an N vacancy near the interface of SiO2 on Si3N4 (model 2), 1.2 Å into the amorphous Si3N4 from interface 2, at a site bonded to 3 Si | TASK (remark: one site in one model; the defect moves or rebonds away from this site; the same calculation in HSE06 missed its lab check) | disproportionation energy U_eff for 2 D^q → D^(q+1) + D^(q−1), q = 0 -1.25 eV
gas-phase dissociative ionization e⁻ + NEtMe2 → NMe2⁺ (rearranged) + C2H5 + 2 e⁻, parent molecule: ethyldimethylamine | B2GP-PLYP-D3(BJ)//ωB97X-D3(BJ) (remark: this method's mean absolute error is over its lab check's limit) | reaction threshold energy from thermochemistry at 0 K 8.91 eV
F diffusion along the coincidence interface of Rh(111) with Si-terminated 3C-SiC(111), matched at 4:3 surface cells, rotated by 30°, SiC strained by 0.7% and 0.7% | DFT-PBEsol (remark: the same calculation in r2SCAN missed its lab check; an idealized interface) | E_a along [-101], with any defect formation energy included 2.07 eV | E_a along [1-21], with any defect formation energy included 2.07 eV | activation energy difference relative to bulk diffusion, along the easiest direction -0.40 eV | activation energy of the triple product sδD_gb minus that of bulk diffusion (easiest direction) -2.51 eV
W in Im-3m, ordered alloy with Cu on 1 of 16 W sites, neutral W15Cu cell of symmetry Pm-3m | RPBE | mean lattice parameter ⟨a⟩ (host-cell basis) 3.185 Å